Calculated properties

r²SCAN run on amorphous In-Zn mixed oxide with a molar In-to-Zn ratio of 1:2, Zn atom (bonded to 4 O; 3.87 Å from the defect) at an O vacancy holding two H (charge +2; as one H on metal and a hydroxyl; the missing O was bonded to 2 In and 2 Zn; nearest metals Zn at 1.9 Å, In at 2.0 Å, In at 2.3 Å, Zn at 3.0 Å and Zn at 3.5 Å) (remark: not checked against measurements; a learned potential made the glass; without the cell's charged background, about 0.2 eV higher per unit of positive charge; with the core hole its sign may differ) finished: initial-state contribution to the Zn 1s binding energy shift from the average over Zn atoms in the defect-free film = -0.12 eV, initial-state Zn 1s core-level binding energy shift relative to the same atom in the defect-free structure = 0.11 eV
r²SCAN run on amorphous multicomponent oxide with In, Ga and Zn cations in a mole ratio of 2:1:1, Zn atom (bonded to 4 O; 3.96 Å from the defect) at an O vacancy holding one H (charge -1; as H on metal; the missing O was bonded to 4 In; nearest metals In at 1.9 Å, In at 2.4 Å, In at 2.7 Å, In at 2.9 Å and In at 3.5 Å) (remark: not checked against measurements; a learned potential made the glass; it may ionize in a larger cell; metals trap two of the electrons, and in HSE06 such forms are almost never as stable as charge +1; without the cell's charged background, about 0.2 eV higher per unit of positive charge; with the core hole its sign may differ) finished: initial-state contribution to the Zn 1s binding energy shift from the average over Zn atoms in the defect-free film = -0.23 eV, initial-state Zn 1s core-level binding energy shift relative to the same atom in the defect-free structure = 0.26 eV
r²SCAN run on amorphous In-Ga-Zn oxide (In:Ga:Zn = 1:4:1), Zn atom (bonded to 5 O; 3.76 Å from the defect) at interstitial H (charge +1; as a hydroxyl; nearest metals Ga at 2.5 Å, In at 2.7 Å, Ga at 2.8 Å, In at 3.1 Å and Ga at 3.2 Å) (remark: not checked against measurements; a learned potential made the glass; without the cell's charged background, about 0.2 eV higher per unit of positive charge; with the core hole its sign may differ) finished: initial-state contribution to the Zn 1s binding energy shift from the average over Zn atoms in the defect-free film = 0.65 eV, initial-state Zn 1s core-level binding energy shift relative to the same atom in the defect-free structure = 0.02 eV
r²SCAN run on amorphous In-Ga-Zn oxide (In:Ga:Zn = 1:1:2), Zn atom (bonded to 4 O; 3.78 Å from the defect) at an O vacancy holding one H (charge +1; as H on metal; the missing O was bonded to 1 In, 1 Ga and 2 Zn; nearest metals Zn at 2.0 Å, Zn at 2.0 Å, In at 2.2 Å, Ga at 2.5 Å and Zn at 3.4 Å) (remark: not checked against measurements; a learned potential made the glass; without the cell's charged background, about 0.2 eV higher per unit of positive charge; with the core hole its sign may differ) finished: initial-state contribution to the Zn 1s binding energy shift from the average over Zn atoms in the defect-free film = -0.15 eV, initial-state Zn 1s core-level binding energy shift relative to the same atom in the defect-free structure = 0.06 eV
r²SCAN run on amorphous InGaZnO4, Zn atom (bonded to 5 O; to 4 O without the defect; 3.18 Å from the defect) at interstitial H (charge +1; as a hydroxyl; nearest metals Zn at 2.2 Å, In at 2.6 Å, Ga at 2.7 Å, In at 2.8 Å and Ga at 2.9 Å) (remark: not checked against measurements; a learned potential made the glass; without the cell's charged background, about 0.2 eV higher per unit of positive charge; with the core hole its sign may differ) finished: initial-state contribution to the Zn 1s binding energy shift from the average over Zn atoms in the defect-free film = 0.20 eV, initial-state Zn 1s core-level binding energy shift relative to the same atom in the defect-free structure = -0.07 eV
r²SCAN run on amorphous In-Zn mixed oxide with a molar In-to-Zn ratio of 5:1, Zn atom (bonded to 5 O; 3.50 Å from the defect) at an O vacancy holding one H (charge +1; as H on metal; the missing O was bonded to 3 In; nearest metals In at 2.1 Å, In at 2.3 Å, In at 2.5 Å, In at 3.1 Å and In at 3.2 Å) (remark: not checked against measurements; a learned potential made the glass; without the cell's charged background, about 0.2 eV higher per unit of positive charge; with the core hole its sign may differ) finished: initial-state contribution to the Zn 1s binding energy shift from the average over Zn atoms in the defect-free film = -0.10 eV, initial-state Zn 1s core-level binding energy shift relative to the same atom in the defect-free structure = 0.01 eV
r²SCAN run on amorphous multicomponent oxide with In, Ga and Zn cations in a mole ratio of 1:3:2, Zn atom (bonded to 4 O; 3.51 Å from the defect) at interstitial H (charge -1; as H on metal; nearest metals Ga at 1.5 Å, Zn at 2.5 Å, In at 2.5 Å, Ga at 3.0 Å and Zn at 3.4 Å) (remark: not checked against measurements; a learned potential made the glass; usually not the lowest form at this charge; without the cell's charged background, about 0.2 eV higher per unit of positive charge; with the core hole its sign may differ) finished: initial-state contribution to the Zn 1s binding energy shift from the average over Zn atoms in the defect-free film = -0.23 eV, initial-state Zn 1s core-level binding energy shift relative to the same atom in the defect-free structure = 0.00 eV
r²SCAN run on amorphous multicomponent oxide with In, Ga and Zn cations in a mole ratio of 1:3:6, Zn atom (bonded to 4 O; 3.87 Å from the defect) at an O vacancy holding two H (charge 0; as two H on metals; the missing O was bonded to 1 Ga and 3 Zn; nearest metals Ga at 1.9 Å, Zn at 2.0 Å, Zn at 2.0 Å, Zn at 2.3 Å and Ga at 3.4 Å) (remark: not checked against measurements; a learned potential made the glass; with the core hole its sign may differ) finished: initial-state contribution to the Zn 1s binding energy shift from the average over Zn atoms in the defect-free film = 0.47 eV, initial-state Zn 1s core-level binding energy shift relative to the same atom in the defect-free structure = -0.10 eV
r²SCAN run on amorphous In-Ga-Zn oxide (In:Ga:Zn = 4:1:1), Zn atom (bonded to 4 O; 2.42 Å from the defect) at interstitial H (charge -1; as a hydroxyl; nearest metals In at 2.3 Å, Zn at 2.4 Å, In at 2.5 Å, Zn at 2.5 Å and In at 2.7 Å) (remark: not checked against measurements; a learned potential made the glass; it may ionize in a larger cell; metals trap two of the electrons, and in HSE06 such forms are almost never as stable as charge +1; without the cell's charged background, about 0.2 eV higher per unit of positive charge; with the core hole its sign may differ) finished: initial-state contribution to the Zn 1s binding energy shift from the average over Zn atoms in the defect-free film = -0.12 eV, initial-state Zn 1s core-level binding energy shift relative to the same atom in the defect-free structure = 0.27 eV
r²SCAN run on amorphous Ga-Zn mixed oxide with a molar Ga-to-Zn ratio of 1:2, Zn atom (bonded to 4 O; 3.60 Å from the defect) at interstitial H (charge -1; as a hydroxyl; nearest metals Zn at 2.5 Å, Zn at 2.7 Å, Zn at 2.8 Å, Ga at 2.9 Å and Ga at 3.0 Å) (remark: not checked against measurements; a learned potential made the glass; it may ionize in a larger cell; metals trap two of the electrons, and in HSE06 such forms are almost never as stable as charge +1; without the cell's charged background, about 0.2 eV higher per unit of positive charge; with the core hole its sign may differ) finished: initial-state contribution to the Zn 1s binding energy shift from the average over Zn atoms in the defect-free film = 0.01 eV, initial-state Zn 1s core-level binding energy shift relative to the same atom in the defect-free structure = -0.32 eV
r²SCAN run on amorphous In-Zn oxide (In:Zn = 1:3), Zn atom (bonded to 3 O and 1 H; to 4 O without the defect; 1.68 Å from the defect) at an O vacancy holding one H (charge +1; as H on metal; the missing O was bonded to 1 In and 3 Zn; nearest metals Zn at 1.9 Å, Zn at 1.9 Å, Zn at 2.5 Å, In at 2.7 Å and In at 3.3 Å) (remark: not checked against measurements; a learned potential made the glass; the structure isn't a minimum in HSE06; without the cell's charged background, about 0.2 eV higher per unit of positive charge; with the core hole its sign may differ) finished: initial-state contribution to the Zn 1s binding energy shift from the average over Zn atoms in the defect-free film = 0.55 eV, initial-state Zn 1s core-level binding energy shift relative to the same atom in the defect-free structure = 0.61 eV
r²SCAN run on amorphous In-Ga-Zn oxide (In:Ga:Zn = 1:1:4), Zn atom (bonded to 4 O; 3.64 Å from the defect) at an O vacancy holding one H (charge -1; as H on metal; the missing O was bonded to 1 Ga and 3 Zn; nearest metals Ga at 1.7 Å, Zn at 2.0 Å, Zn at 2.5 Å, Zn at 2.6 Å and Zn at 3.3 Å) (remark: not checked against measurements; a learned potential made the glass; it may ionize in a larger cell; metals trap two of the electrons, and in HSE06 such forms are almost never as stable as charge +1; includes a lasting rearrangement of the glass; without the cell's charged background, about 0.2 eV higher per unit of positive charge; with the core hole its sign may differ) finished: initial-state contribution to the Zn 1s binding energy shift from the average over Zn atoms in the defect-free film = 0.28 eV, initial-state Zn 1s core-level binding energy shift relative to the same atom in the defect-free structure = 0.13 eV
r²SCAN run on amorphous multicomponent oxide with In, Ga and Zn cations in a mole ratio of 4:2:3, Zn atom (neighbours O at 1.95, 1.96, 1.97 and 2.07 Å; nearest metal Zn at 2.93 Å; 2.36 Å from the defect) at an O vacancy (charge +2; the missing O was bonded to 2 In and 2 Zn; nearest metals In at 2.2 Å, Zn at 2.3 Å, Zn at 2.4 Å, In at 2.5 Å and In at 3.4 Å) (remark: not checked against measurements; a learned potential made the glass; without the cell's charged background, about 0.2 eV higher per unit of positive charge; with the core hole its sign may differ) finished: initial-state contribution to the Zn 1s binding energy shift from the average over Zn atoms in the defect-free film = 0.41 eV, initial-state Zn 1s core-level binding energy shift relative to the same atom in the defect-free structure = 0.70 eV
r²SCAN run on amorphous multicomponent oxide with In, Ga and Zn cations in a mole ratio of 10:1:1, Zn atom (bonded to 5 O; 3.48 Å from the defect) at an O vacancy holding one H (charge +1; as H on metal; the missing O was bonded to 4 In; nearest metals In at 2.0 Å, In at 2.3 Å, In at 2.6 Å, In at 2.7 Å and Ga at 3.4 Å) (remark: not checked against measurements; a learned potential made the glass; without the cell's charged background, about 0.2 eV higher per unit of positive charge; with the core hole its sign may differ) finished: initial-state contribution to the Zn 1s binding energy shift from the average over Zn atoms in the defect-free film = -0.41 eV, initial-state Zn 1s core-level binding energy shift relative to the same atom in the defect-free structure = 0.09 eV
r²SCAN run on amorphous In-Ga-Zn oxide (In:Ga:Zn = 3:1:2), Zn atom (bonded to 4 O; 3.67 Å from the defect) at interstitial H (charge -1; as a hydroxyl; nearest metals Zn at 2.4 Å, Zn at 2.4 Å, Zn at 2.5 Å, In at 2.8 Å and In at 2.9 Å) (remark: not checked against measurements; a learned potential made the glass; metals trap two of the electrons, and in HSE06 such forms are almost never as stable as charge +1; without the cell's charged background, about 0.2 eV higher per unit of positive charge; with the core hole its sign may differ) finished: initial-state contribution to the Zn 1s binding energy shift from the average over Zn atoms in the defect-free film = -0.41 eV, initial-state Zn 1s core-level binding energy shift relative to the same atom in the defect-free structure = 0.02 eV
r²SCAN run on amorphous In-Zn mixed oxide with a molar In-to-Zn ratio of 1:5, Zn atom (bonded to 4 O; 2.97 Å from the defect) at an O vacancy (charge +2; the missing O was bonded to 4 Zn; nearest metals Zn at 1.7 Å, Zn at 2.1 Å, Zn at 2.9 Å, Zn at 2.9 Å and Zn at 3.0 Å) (remark: not checked against measurements; a learned potential made the glass; without the cell's charged background, about 0.2 eV higher per unit of positive charge; with the core hole its sign may differ) finished: initial-state contribution to the Zn 1s binding energy shift from the average over Zn atoms in the defect-free film = -0.58 eV, initial-state Zn 1s core-level binding energy shift relative to the same atom in the defect-free structure = -0.25 eV
r²SCAN run on amorphous multicomponent oxide with In, Ga and Zn cations in a mole ratio of 3:1:1, Zn atom (bonded to 4 O; 3.67 Å from the defect) at an O vacancy holding one H (charge -1; as H on metal; the missing O was bonded to 2 In and 1 Zn; nearest metals In at 1.6 Å, In at 2.1 Å, In at 2.2 Å, Zn at 2.6 Å and Zn at 3.1 Å) (remark: not checked against measurements; a learned potential made the glass; it may ionize in a larger cell; metals trap two of the electrons, and in HSE06 such forms are almost never as stable as charge +1; without the cell's charged background, about 0.2 eV higher per unit of positive charge; with the core hole its sign may differ) finished: initial-state contribution to the Zn 1s binding energy shift from the average over Zn atoms in the defect-free film = -0.13 eV, initial-state Zn 1s core-level binding energy shift relative to the same atom in the defect-free structure = 0.05 eV
r²SCAN run on amorphous multicomponent oxide with In, Ga and Zn cations in a mole ratio of 2:1:2, Zn atom (bonded to 4 O; to 5 O without the defect; 2.67 Å from the defect) at an O vacancy (charge +2; the missing O was bonded to 2 In and 1 Zn; nearest metals In at 2.1 Å, In at 2.4 Å, Zn at 2.7 Å, Ga at 3.1 Å and Zn at 3.4 Å) (remark: not checked against measurements; a learned potential made the glass; without the cell's charged background, about 0.2 eV higher per unit of positive charge; with the core hole its sign may differ) finished: initial-state contribution to the Zn 1s binding energy shift from the average over Zn atoms in the defect-free film = -0.06 eV, initial-state Zn 1s core-level binding energy shift relative to the same atom in the defect-free structure = 0.55 eV
r²SCAN run on amorphous multicomponent oxide with In, Ga and Zn cations in a mole ratio of 2:2:1, Zn atom (bonded to 4 O; 2.55 Å from the defect) at interstitial H (charge -1; as a hydroxyl; nearest metals Zn at 2.4 Å, Zn at 2.5 Å, In at 2.8 Å, In at 2.9 Å and In at 2.9 Å) (remark: not checked against measurements; a learned potential made the glass; metals trap two of the electrons, and in HSE06 such forms are almost never as stable as charge +1; includes a lasting rearrangement of the glass; without the cell's charged background, about 0.2 eV higher per unit of positive charge; with the core hole its sign may differ) finished: initial-state contribution to the Zn 1s binding energy shift from the average over Zn atoms in the defect-free film = -0.16 eV, initial-state Zn 1s core-level binding energy shift relative to the same atom in the defect-free structure = -0.06 eV
r²SCAN run on amorphous In-Ga-Zn oxide (In:Ga:Zn = 5:1:6), Zn atom (bonded to 4 O; 3.72 Å from the defect) at an O vacancy (charge +2; the missing O was bonded to 4 In; nearest metals In at 1.7 Å, In at 2.1 Å, In at 2.3 Å, In at 2.5 Å and Zn at 3.2 Å) (remark: not checked against measurements; a learned potential made the glass; includes a lasting rearrangement of the glass; without the cell's charged background, about 0.2 eV higher per unit of positive charge; with the core hole its sign may differ) finished: initial-state contribution to the Zn 1s binding energy shift from the average over Zn atoms in the defect-free film = -0.14 eV, initial-state Zn 1s core-level binding energy shift relative to the same atom in the defect-free structure = -0.06 eV
r²SCAN run on amorphous multicomponent oxide with In, Ga and Zn cations in a mole ratio of 2:1:3, Zn atom (neighbours O at 1.93, 2.09 and 2.12 Å; H at 1.62 Å; nearest metal Zn at 2.94 Å; 1.62 Å from the defect) at an O vacancy holding two H (charge 0; as two H on metals; the missing O was bonded to 1 In, 1 Ga and 2 Zn; nearest metals Ga at 1.9 Å, Zn at 2.1 Å, Zn at 2.1 Å, In at 2.4 Å and Zn at 3.3 Å) (remark: not checked against measurements; a learned potential made the glass; with the core hole its sign may differ) finished: initial-state contribution to the Zn 1s binding energy shift from the average over Zn atoms in the defect-free film = 0.94 eV, initial-state Zn 1s core-level binding energy shift relative to the same atom in the defect-free structure = 0.41 eV
r²SCAN run on amorphous In-Zn oxide (In:Zn = 2:1), Zn atom (bonded to 4 O; 3.75 Å from the defect) at an O vacancy holding one H (charge +1; as H on metal; the missing O was bonded to 3 In; nearest metals In at 1.8 Å, In at 2.1 Å, In at 3.5 Å, In at 3.6 Å and In at 3.6 Å) (remark: not checked against measurements; a learned potential made the glass; includes a lasting rearrangement of the glass; without the cell's charged background, about 0.2 eV higher per unit of positive charge; with the core hole its sign may differ) finished: initial-state contribution to the Zn 1s binding energy shift from the average over Zn atoms in the defect-free film = -0.18 eV, initial-state Zn 1s core-level binding energy shift relative to the same atom in the defect-free structure = -0.11 eV